At the r²SCAN level, Cu3FeS4 (space group I-42m) shows a volume per atom of 17.6 Å^3/atom.

According to r²SCAN, Na₂Pt₈P (space group Amm2) has a shear modulus μ of 51 GPa and an elastic modulus of 139 GPa.

According to r2SCAN+rVV10, ZnAl (space group P6₃/mmc) has a volume per atom of 15.1 Å^3/atom.

According to the study of adsorption in BEEF-vdW (on RPBE's structures), the (0 0 1) surface plane of RhBi₃ (space group Pnma) (slab: large) has a BEEF-vdW uncertainty in the adsorption energy of OH of 0.23 eV, a BEEF-vdW uncertainty in the adsorption energy of OOH of 0.35 eV and a BEEF-vdW error estimate for the adsorption energy of OH relative to that of OOH of 0.18 eV.